Simulation summary

formula & symmetry & system & method & remark & result \\
\hline
hexagonal intermetallic Sc2PdGa3 (10-10) & P63/mmc & 4.6 Å thick film & HSE06 & doubtful: it includes the strain energy of another functional's geometry & surface energy σ 1.25 J m⁻² \\
hexagonal intermetallic MoRu4Co & P-6m2 & - & PBEsol & - & polycrystalline transverse sound velocity 3.682 km s⁻¹; elastic Debye temperature θ_D 516.4 K \\
monoclinic Hf3Cu4Si4 (hafnium copper silicide) & C2/m & neutral copper on the hafnium site (CuHf) (6-fold site), 33-atom supercell, referenced to the pure elements & PBEsol & - & E_form 2.76 eV \\
Ba3SrSnS5 & Cm & - & LDA & doubtful: the cell and its end members may not have kept one structure & mixing energy relative to Sr4SnS5 and Ba4SnS5 in the I4/m structure 7.031 meV/atom \\
rhombohedral intermetallic La2PtPd (11-20) & R-3m & 8.4 Å thick film & r2SCAN+SOC & - & near-Fermi-level density of states (DOS, window half-width ≈ 0.2 eV) 0.669 states/eV per atom \\
rhombohedral intermetallic Pt3Pd5 & R-3m & - & r²SCAN & - & unit cell dimension a 5.531 Å; cell parameter along the c axis 13.61 Å \\
monoclinic SnGe3 (tin germanide) & Cm & - & PBEsol & - & near-Fermi-level density of states (DOS, window half-width ≈ 0.4 eV) 0.087 states/eV per atom \\
rhombohedral CsTmS2 (cesium thulium sulfide) & R-3m & (11-20) surface plane, 4.0 Å thick film & PBEsol & - & work function 4.56 eV \\
cubic Cs2LiYI6 (cesium lithium yttrium iodide) & Fm-3m & neutral vacancy on the yttrium sublattice (VY), 40 atoms/cell & r²SCAN & doubtful: the moment doesn't fit the electron count, so bands are partly filled on this k-mesh & total spin magnetic moment of the cell 1.478 μB; maximum spin magnetic moment on a single atom 0.134 μB \\
orthorhombic Pd3In2As (palladium indium arsenide) & Cmc21 & (100) surface plane, 5.8 Å thick film & HSE06 & doubtful: the cells may differ in a second way, such as a distortion that only some of them made, so their differences needn't come from the stated change & work function 4.42 eV \\
TiPdP & Pnma & - & SevenNet-l3i5 (machine-learned potential) & - & compression modulus 146 GPa \\
orthorhombic intermetallic Ta3W2Mo3 & Immm & - & r2SCAN+SOC & - & near-Fermi-level density of states (DOS, window half-width ≈ 0.2 eV) 0.453 states/eV per atom \\
monoclinic Pt5B2 (platinum boride) & C2/c & (001) surface plane, 11.4 Å thick film & LDA & - & work function 5.77 eV \\
tetragonal Tl2MnSnTe4 (thallium manganese tin telluride) & I-42m & - & r²SCAN & not the ground state & maximum spin magnetic moment on a single atom 4.532 μB \\
triclinic HfZr5N5 (hafnium zirconium nitride) & P-1 & substitutional molybdenum on the zirconium site (MoZr) (site 3 of 3), 1 of 15 replaced & PBEsol & - & energy of substitution 2.53 eV \\
InGa5P3Sb3 & P1 & neutral Sb-on-Ga antisite (site 2 of 5), 24-atom cell, from the pure elements & HSE06 & doubtful: it includes the strain energy of another functional's geometry & E_form 2.34 eV \\
tetragonal intermetallic TiAu2 & P4/nmm & - & OFR2 & - & near-Fermi-level density of states (DOS, window half-width ≈ 0.4 eV) 0.485 states/eV per atom \\
rock salt TaC (001) & Fm-3m & 11.1 Å thick film & LDA & - & near-Fermi-level density of states (DOS, window half-width ≈ 0.2 eV) 0.340 states/eV per atom \\
In4P3Sb & P1 & Se substituting for Sb (site 1 of 2), 1 in 4 & r2SCAN+SOC & doubtful & energy of substitution -0.45 eV \\
tetragonal IrIn2O6 (iridium indium oxide) & P42/mnm & (001) surface plane, 14.7 Å thick film & r²SCAN & - & work function 4.74 eV \\
monoclinic CaLa2HfO6 (calcium lanthanum hafnium oxide) & P21/c & substitutional silver on the calcium site (AgCa), 1 of 4 replaced & r2SCAN+D3(BJ)-ATM & - & total spin magnetic moment of the cell 1 μB; maximum spin magnetic moment on a single atom 0.454 μB \\
Pt3Ni5 & Cmmm & - & PBEsol & - & theoretical E_gap 0.00 eV \\
monoclinic MgZn3W4N8 (magnesium zinc tungsten nitride) & C2/m & - & PET-OMAD-S (machine-learned potential) & - & heat of formation -0.60 eV per atom \\
tetragonal intermetallic BaZn2AlSn (100) & I4mm & 11.5 Å thick film & r2SCAN+D3(BJ)+SOC & - & near-Fermi-level density of states (DOS, window half-width ≈ 0.2 eV) 0.322 states/eV per atom \\